r2SCAN+rVV10 with HSE06 band edges gives I4/mmm Sr2TiO4(001) on P63/mmc MoSe2(0001) a VBO (film relative to the substrate) of -0.198 eV and a CBO (film relative to the substrate) of 1.94 eV.